Formula	Space group	System	Method	Surface energy [J/m2]
AgYS2	C2	(100) surface, 10.0 Å film	HSE06	0.51